At the HSE06 hybrid DFT level, P on O's site in ZnInGaO4 (space group R3m) (on the 3a site with 3 Ga neighbours at a mean 1.91 Å) (remark: a lower state may be missing; a further charge may be stable; not checked against measurements) shows a highest stable charge state of 5 e.
At the r²SCAN+rVV10 level, the etch step *RhF2 + *F → RhF3(g) (the Rh is an adatom, and takes F from the terrace) on Rh(111) + 1.0 F nm⁻² (terrace) (cell area 0.99 nm²) (remark: r2SCAN+rVV10's magnetism here may be an artefact) shows a zero-point energy correction to the barrier height of -0.02 eV.
At the r²SCAN ΔSCF on r²SCAN+rVV10 geometries level, a C atom (in C4H4S; bonded to H and C, and to Al and 2 Ru of the surface) of reacted thiophene (rearranged) on pristine RuAl(110) (adsorbed at an areal density of 1.00/nm²) (remark: its lab check passed, but had no case like this; other products may be lower) shows a C 1s binding energy (referenced to the Fermi level, calibrated to one measured line) of 283.59 eV.
According to a mean-field microkinetic model on RPBE//rev-vdW-DF2 (worse than guessing on published processes), thermal ALD of NbSi2 on Si-terminated NbSi2(10-12) from Nb(N(CH3)2)5, then SiH4 (doses: 10 Pa for 2 s then 100 Pa for 10 s, with 5 s purges) (remark: this model missed its lab check; growth from the precursor alone may be false; the model has no sink for the precursor's carbon, so any that stays limits growth; saturation is unsure, as dense layers rebuild the surface; no growth of NbSi2; that may be false, as this functional puts deposition too far uphill) has a net growth per cycle (GPC) of Nb at 400 °C of 0.00 atoms/nm² and a net growth per cycle (GPC) of Si at 400 °C of 0.00 atoms/nm².